Calculated properties

compound  case  method  distance from the Ni atom to its nearest neighbour, Te (charge +1) [Å]  displacement of the Ni atom from the lattice site (charge +1) [Å]  distance from the Ni atom to its nearest neighbour, Te (charge 0) [Å]  displacement of the Ni atom from the lattice site (charge 0) [Å]  distance from the Ni atom to its nearest neighbour, Te (charge -1) [Å]  displacement of the Ni atom from the lattice site (charge -1) [Å]
alpha-As2Te3  point defect Ni_As, 4i Wyckoff site, 6 Te neighbours, mean distance 2.88 Å  HSE06  2.52  0.14  2.53  0.12  2.68  0.12